At the r2SCAN+rVV10 level, S2Ta3Te4 (#12) shows a shear modulus of 25 GPa and a Young's modulus E of 60 GPa.

According to r2SCAN meta-GGA, CoS4Ti2 (#12) has a shear modulus of 60 GPa and a Young's modulus E of 146 GPa.

According to r2SCAN+rVV10, tetragonal C2Y (#139) has a shear modulus of 48 GPa and a Young's modulus E of 128 GPa.

At the r2SCAN meta-GGA level, AlC4Ti6 (#51) shows a shear modulus of 137 GPa and a Young's modulus E of 328 GPa.

According to r2SCAN+rVV10, CPtZr3 (#62) has a shear modulus of 85 GPa and a Young's modulus E of 218 GPa.

According to r2SCAN meta-GGA, Ca3IrO6 (#148) has a shear modulus of 48 GPa and a Young's modulus E of 125 GPa.

At the r2SCAN meta-GGA level, Ca2IrO6Ti (#14) shows a shear modulus of 88 GPa and a Young's modulus E of 230 GPa.

According to r2SCAN meta-GGA, Hf3ZrN2 (C2/m) has a shear modulus of 99 GPa and a Young's modulus E of 251 GPa.

According to r2SCAN+U, GeIn7O28V8 (#1) has a shear modulus of 36 GPa and a Young's modulus E of 97 GPa.

At the r2SCAN meta-GGA level, Cu4Ge2Zr3 (#189) shows a shear modulus of 79 GPa and a Young's modulus E of 201 GPa.

According to r2SCAN meta-GGA, AgO48Si15Zn16 (#1) has a shear modulus of 48 GPa and a Young's modulus E of 121 GPa.

At the r2SCAN+rVV10 level, Cr2MnO8 (#147) shows a shear modulus of 28 GPa and a Young's modulus E of 65 GPa.